[r2SCAN+rVV10 with HSE06 band edges] cubic CuCl (110) on top of tetragonal MgF2 (110): valence-band offset (CuCl minus MgF2) = 5.41 eV, conduction-band offset (CuCl minus MgF2) = -1.86 eV
[r2SCAN+rVV10 with HSE06 band edges] R3m InSe(0001) on F-43m BAs(111)B: valence-band offset (InSe minus BAs) = -0.31 eV, conduction-band offset (InSe minus BAs) = -0.94 eV
[r2SCAN+rVV10 with dielectric-dependent hybrid r2SCAN band edges] tetragonal CuInSe2 (101) on top of tetragonal CuAlSe2 (101) (remark: not checked against measurements): valence-band offset (CuInSe2 minus CuAlSe2) = 0.34 eV, conduction-band offset (CuInSe2 minus CuAlSe2) = -1.45 eV
[r2SCAN+rVV10 with HSE06 band edges] ferroelectric orthorhombic HfO2 (100) on top of rhombohedral AlF3 (01-12): valence-band offset (HfO2 minus AlF3) = 3.16 eV, conduction-band offset (HfO2 minus AlF3) = -1.54 eV
[r2SCAN+rVV10] tetragonal ZnSnP2 (100) on top of cubic ZnSe (100), fit 2 (remark: not checked against measurements): valence-band offset (ZnSnP2 minus ZnSe) = 0.16 eV, conduction-band offset (ZnSnP2 minus ZnSe) = -0.32 eV
[r2SCAN+rVV10 with HSE06 band edges] P63/mmc MoS2(0001) on Pbam Bi2Al4O9(010): valence-band offset (MoS2 minus Bi2Al4O9) = 0.76 eV, conduction-band offset (MoS2 minus Bi2Al4O9) = -1.65 eV
[r2SCAN+rVV10 with HSE06 band edges] tetragonal CuAlSe2 (110) on top of tetragonal CaHCl (001): valence-band offset (CuAlSe2 minus CaHCl) = 1.47 eV, conduction-band offset (CuAlSe2 minus CaHCl) = -1.14 eV
[HSE06] cubic ZnSe (110) on top of tetragonal ZnSnAs2 (110) (remark: not checked against measurements): valence-band offset (ZnSe minus ZnSnAs2) = -1.01 eV, conduction-band offset (ZnSe minus ZnSnAs2) = 0.68 eV